ScCu$_2$InO$_4$ [#10], (001) biaxial strain, ε = -0.5% / revPBE (remark: doubtful) / hole effective mass (harmonic mean over directions) 4.463 m_0
AuAlSe2 [P63/mmc] / PBE / hole effective mass (harmonic mean over directions) 0.515 m_0 / modulus of rigidity (Hill average) 22.26 GPa / Hill-averaged Young's modulus 59.48 GPa / second-order elastic constant C$_{11}$ 78.87 GPa / second-order elastic constant C$_{12}$ 28.59 GPa
Pb$_2$TiSnO$_6$ [#25] / r2SCAN / hole effective mass (harmonic mean over directions) 0.596 m_0
InAl$_5$P$_6$ [#156] / PBEsol / hole effective mass (harmonic mean over directions) 0.387 m_0 / modulus of rigidity (Hill average) 41.56 GPa / Hill-averaged Young's modulus 106.8 GPa / second-order elastic constant C$_{11}$ 143.6 GPa / second-order elastic constant C$_{12}$ 58.65 GPa
Cd$_2$ZnSeTe$_2$ [#44] / r2SCAN / hole effective mass (harmonic mean over directions) 0.230 m_0
Li$_2$TaSbO$_6$ [#146] / WC / hole effective mass (harmonic mean over directions) 2.142 m_0
Cs2AgAlF6 [Fm-3m] / PBEsol (remark: doubtful) / hole effective mass (harmonic mean over directions) 5.963 m_0
BaSrZrTiO$_6$ [#25], -2.4% strain applied along the [001] axis / LAK / hole effective mass (harmonic mean over directions) 1.386 m_0
BaSnHfTiO$_6$ [#216] / PBE / hole effective mass (harmonic mean over directions) 0.822 m_0
TaNbO$_5$ [#10], (001) biaxial strain, ε = +1.5% / PBE / hole effective mass (harmonic mean over directions) 2.034 m_0
La$_3$TaO$_7$ [#20], at the lattice parameters of Y$_3$TaO$_7$ / PBEsol / hole effective mass (harmonic mean over directions) 2.342 m_0
cubic perovskite rubidium zinc fluoride, (111) biaxial strain, ε = +1.5% / WC+SOC (remark: doubtful) / hole effective mass (harmonic mean over directions) 1.161 m_0
ordered Sc$_{0.8}$In$_{0.2}$N [#166], +1.5% strain applied along the [11$\bar{2}$0] axis / r2SCAN / hole effective mass (harmonic mean over directions) 0.410 m_0 / strain energy E$_s$ 2.721 meV per atom / axial stress under uniaxial loading (tensile positive) 5.295 GPa
ScIn$_3$O$_6$ [#164] / PBE (remark: doubtful) / hole effective mass (harmonic mean over directions) 2.496 m_0
alpha-Ga2O3 [R-3c], +1.5% uniaxial strain along [1-100], other dimensions held / PBEsol (remark: doubtful) / hole effective mass (harmonic mean over directions) 1.387 m_0
cubic strontium fluoride [#225], (110) biaxial strain, ε = +0.8% / PBEsol (remark: doubtful) / hole effective mass (harmonic mean over directions) 2.117 m_0